DFT results

RuNb3 (space group Fm-3m) by PBEsol → DOS near E_F (about ±0.2 eV) 0.567 states/eV per atom, mean Fermi speed 5.317 10⁵ m/s, intraband plasma frequency ω_p (isotropic average) 5.937 eV, direction-averaged ρλ 9.543 10⁻¹⁶ Ω m²
CoHfSrAs2 (space group I-4m2) by r2SCAN+rVV10 → DOS near E_F (about ±0.2 eV) 0.374 states/eV per atom, spin polarization around the Fermi energy -75.35 %, maximum local spin moment 1.536 μ_B
AgZr2As4 (space group P-4m2) by r2SCAN → DOS near E_F (about ±0.2 eV) 0.169 states/eV per atom
PbGe (space group P3m1) by TASK → DOS near E_F (about ±0.2 eV) 0.092 states/eV per atom
AlCu2Ti (space group F-43m), same cell size and shape as TiCu2Ga by WC → DOS near E_F (about ±0.2 eV) 0.576 states/eV per atom, mean Fermi speed 3.334 10⁵ m/s
ZrPtPdAu (space group Pmmm) by r2SCAN → DOS near E_F (about ±0.2 eV) 1.059 states/eV per atom, mean Fermi speed 2.528 10⁵ m/s
Cu2BaP2 (space group I4/mmm) by rSCAN → DOS near E_F (about ±0.2 eV) 0.489 states/eV per atom
AlGaZnRu (space group F-43m) by LDA → DOS near E_F (about ±0.2 eV) 0.498 states/eV per atom, mean Fermi speed 5.804 10⁵ m/s
CuAgZr (space group P-6m2) by PBEsol → DOS near E_F (about ±0.2 eV) 0.660 states/eV per atom, mean Fermi speed 4.630 10⁵ m/s, intraband plasma frequency ω_p (isotropic average) 5.020 eV, ab-plane unscreened plasma frequency 4.660 eV, Drude plasma energy ħω_p along the c axis 5.673 eV, direction-averaged ρλ 10.45 10⁻¹⁶ Ω m²
SnCu (space group P2_1/m) by HSE06 → DOS near E_F (about ±0.2 eV) 0.289 states/eV per atom, mean Fermi speed 12.16 10⁵ m/s
TiAl3-type Ni3Ta by PBEsol+SOC → DOS near E_F (about ±0.2 eV) 0.380 states/eV per atom
AlPdTi (space group P6_3/mmc) by LAK → DOS near E_F (about ±0.2 eV) 0.727 states/eV per atom
CuO (space group P4_2/mmc), under uniaxial strain of -2.4% in the [100] direction, other dimensions fixed by rSCAN → DOS near E_F (about ±0.2 eV) 0.553 states/eV per atom, mean Fermi speed 2.968 10⁵ m/s
CuAg2 (space group P4/mmm) by WC → DOS near E_F (about ±0.2 eV) 0.293 states/eV per atom
Ti2CuSn (space group P4/mmm) by HSE06 → DOS near E_F (about ±0.2 eV) 0.740 states/eV per atom, mean Fermi speed 3.496 10⁵ m/s
ordered Sn0.4Si0.4Ge0.2 (space group R3m), -1.6% uniaxial strain parallel to [0001] by PBEsol+SOC → DOS near E_F (about ±0.2 eV) 0.049 states/eV per atom
Ta2CuAl (space group I4/mmm) by SOGGA → DOS near E_F (about ±0.2 eV) 0.453 states/eV per atom, mean Fermi speed 4.931 10⁵ m/s, intraband plasma frequency ω_p (isotropic average) 5.399 eV, ab-plane unscreened plasma frequency 6.258 eV, direction-averaged ρλ 10.92 10⁻¹⁶ Ω m², ρλ figure of merit for basal-plane transport 8.293 10⁻¹⁶ Ω m²
AuAg2Sr (space group R3m) by PBEsol → DOS near E_F (about ±0.2 eV) 0.336 states/eV per atom, mean Fermi speed 7.937 10⁵ m/s, Hill-averaged shear modulus G_H 21.40 GPa, isotropic Young's modulus in the Voigt–Reuss–Hill (VRH) scheme 56.33 GPa, elastic stiffness constant C11 114.5 GPa, elastic stiffness constant C12 55.79 GPa
IrScSi3 (space group I4mm), same cell size and shape as YIrSi3 by r2SCAN → DOS near E_F (about ±0.2 eV) 0.278 states/eV per atom
AlZnMg (space group I4mm) by rev-vdW-DF2 → DOS near E_F (about ±0.2 eV) 0.320 states/eV per atom, mean Fermi speed 12.06 10⁵ m/s
Pd2Pt (space group Cmcm), -3% uniaxial strain parallel to [001] by AM05 → DOS near E_F (about ±0.2 eV) 1.920 states/eV per atom
AgCu (space group I4_1/amd) by PBEsol+D3(BJ) → DOS near E_F (about ±0.2 eV) 0.287 states/eV per atom, mean Fermi speed 11.38 10⁵ m/s
Rh2Cr (space group Cmcm) by HSE06 → DOS near E_F (about ±0.2 eV) 0.629 states/eV per atom
V (space group Im-3m), initial structure: R-3m by LDA → DOS near E_F (about ±0.2 eV) 1.694 states/eV per atom, mean Fermi speed 4.219 10⁵ m/s, Hill-averaged shear modulus G_H 25.40 GPa, isotropic Young's modulus in the Voigt–Reuss–Hill (VRH) scheme 73.24 GPa, elastic stiffness constant C11 311.4 GPa, elastic stiffness constant C12 157.7 GPa [experiment: shear modulus = 46.7 GPa (A2), Young's modulus = 131 GPa (bcc, 298 K), C11 = 227.9 GPa (single crystal, 293 K, ultrasonic), C12 = 119 GPa (bcc)]
Cu4ScMg (space group F-43m) by r2SCAN → DOS near E_F (about ±0.2 eV) 0.488 states/eV per atom
InBNP (space group Pmc2_1) by LDA → DOS near E_F (about ±0.2 eV) 0.099 states/eV per atom
AuCu (space group P-3m1) by PBEsol → DOS near E_F (about ±0.2 eV) 0.314 states/eV per atom, mean Fermi speed 10.61 10⁵ m/s, intraband plasma frequency ω_p (isotropic average) 8.156 eV, ab-plane unscreened plasma frequency 8.542 eV, Drude plasma energy ħω_p along the c axis 7.323 eV, direction-averaged ρλ 8.096 10⁻¹⁶ Ω m²
rock-salt GaTe (space group Fm-3m) by rVV10 → DOS near E_F (about ±0.2 eV) 0.464 states/eV per atom, mean Fermi speed 10.07 10⁵ m/s
SnTa (space group P6/mmm) by WC → DOS near E_F (about ±0.2 eV) 0.596 states/eV per atom
Mo4W2TaTi (space group P4/mmm) by LDA → DOS near E_F (about ±0.2 eV) 0.570 states/eV per atom
Zn4HfAg (space group P6/mmm) by HSE06 → DOS near E_F (about ±0.2 eV) 0.333 states/eV per atom
Al2ZnCuAu2Hf2 (space group P-4m2) by r2SCAN → DOS near E_F (about ±0.2 eV) 0.318 states/eV per atom